DFT results

With MS-B86bl, we obtain for Sr_V in B2 VRu (site fraction 1/16) a DOS near EF (about ±0.4 eV) of 1.275 states/eV per atom.

With r2SCAN+rVV10+SOC, we obtain for ScZr12Al3 (space group P4/mmm) a DOS near EF (about ±0.4 eV) of 0.993 states/eV per atom.

With DFT (PBEsol), we obtain for Pd_Ir (11-fold site) in Sc2Hf2Ir3 (space group R-3m) (site fraction 1/21) a DOS near EF (about ±0.4 eV) of 0.416 states/eV per atom.

Calculations on Au_Cu (next to 2 Al, 6 Cu, 2 Nb and 2 Ta) in TaNbCu3Al3 (space group P4mm) (site fraction 1/12) with DFT (PBEsol) yield a DOS near EF (about ±0.4 eV) of 0.549 states/eV per atom.

Calculations on Sn substituting for Zr (next to 6 Te) in Zr3Se2Te4 (space group P-3m1) (1 in 12) with DFT (r2SCAN) yield a DOS near EF (about ±0.4 eV) of 0.257 states/eV per atom.

With r2SCAN+D3(BJ), we obtain for Bi8SeS5 (space group C2/m) a DOS near EF (about ±0.4 eV) of 0.181 states/eV per atom.

With hybrid DFT (HSE06), we obtain for Zr substituting for Hf (15-fold site) in Hf5Si3 (space group P63/mcm) (10% Zr) a DOS near EF (about ±0.4 eV) of 0.358 states/eV per atom.

Calculations on In substituting for Mg in MgZn3Ga2 (space group Immm) (1 in 6) with hybrid DFT (HSE06) yield a DOS near EF (about ±0.4 eV) of 0.260 states/eV per atom.